- interstitial H at the (211) twin boundary in θ-CuAl2, 1.36 solute atoms per nm²: PBEsol (remark: not checked against measurements; may include another fault beside the boundary) segregation energy relative to the equivalent site in bulk CuAl₂ (negative if bound), most stable site -0.11 eV